* Sr₂LaInS₄ (space group Cmmm, No. 65): r2SCAN+rVV10 average volume per atom 27.9 Å3/atom
* La₄RhGe₂ (space group I4̄2d, No. 122): DFT (r2SCAN) average volume per atom 28.5 Å3/atom
* Rb₂AuAs (space group Cmcm, No. 63): DFT (PBE) average volume per atom 34.5 Å3/atom
* MgTi₂SnO₆ (space group R3̄, No. 148): DFT (r2SCAN) average volume per atom 13.4 Å3/atom
* CsKCu₄S₄ (space group Cmmm, No. 65): DFT (r2SCAN) average volume per atom 20.5 Å3/atom
* trilithium hexafluoroferrate (Li₃FeF₆) (space group P2₁/c, No. 14): r2SCAN+U average volume per atom 9.8 Å3/atom
* CsCd₂Se₃ (space group C2, No. 5): r2SCAN+rVV10 average volume per atom 32.9 Å3/atom
* GdLuAu₂ (space group Fm3̄m, No. 225): DFT (r2SCAN) average volume per atom 22.6 Å3/atom
* Rb₃Ag₂F₁₁ (space group I4/mmm, No. 139): DFT (r2SCAN) average volume per atom 18.2 Å3/atom
* FeNbMoO₇ (space group P6₃, No. 173): DFT (r2SCAN) average volume per atom 19.5 Å3/atom
* CdMnI4 (space group I-4): r2SCAN+rVV10 average volume per atom 39.5 Å3/atom
* Co2O2(SO4)·2H2O (space group I-4): r2SCAN+rVV10 average volume per atom 8.9 Å3/atom
* Tl₃WO₃F₃ (space group Cm, No. 8): r2SCAN+rVV10 average volume per atom 17.9 Å3/atom
* I-phase copper(I) tetrathiomolybdate: r2SCAN+rVV10 average volume per atom 20.8 Å3/atom
* MnHg₄ (space group C2/m, No. 12): DFT (r2SCAN) average volume per atom 22.7 Å3/atom
* Na₃AgIn₄S₈ (space group R3̄m, No. 166): DFT (PBE) average volume per atom 21.1 Å3/atom
* FeOsO₄ (space group P2/c, No. 13): r2SCAN+U average volume per atom 11.9 Å3/atom
* K4Ni3Mn5O18 (space group P1): r2SCAN+U average volume per atom 13.1 Å3/atom
* K₂HfS₃ (space group Cmc2₁, No. 36): r2SCAN+rVV10 average volume per atom 28.1 Å3/atom
* BiPdO₂Br (space group P4mm, No. 99), no spin: r2SCAN+rVV10 average volume per atom 20.0 Å3/atom
* Li₆BN₃ (space group R3̄m, No. 166): DFT (r2SCAN) average volume per atom 9.5 Å3/atom
* PtIn (space group C2/m): DFT (r2SCAN) average volume per atom 18.9 Å3/atom
* CsYMgTe2Se (space group Cmcm): r2SCAN+rVV10 average volume per atom 34.4 Å3/atom
* (PH₂Cl)(PCl₃)(POCl₃)·H₂O (space group P1, No. 1): r2SCAN+rVV10 average volume per atom 22.0 Å3/atom